Simulation summary

* NbMoCo4 (space group F-43m): MS2 density of states within about 0.2 eV of the Fermi level 1.583 states/eV per atom